Within r²SCAN on HSE06 geometries, substitutional Al on the Sn site neighboring substitutional Al on the Sn site in rutile stannic oxide (charge 0, spin 1, about C1 symmetry, nucleus: Sn with 6 O at 2.05 to 2.21 Å, 2.21 Å from the atom with the most spin) (remark: the isotropic part lacks core polarization) is found to have an isotropic ¹¹⁹Sn hyperfine coupling constant A_iso of 91.1 MHz and an A_dip(¹¹⁹Sn) (A∥ = A_iso + 2A_dip) of 3.74 MHz.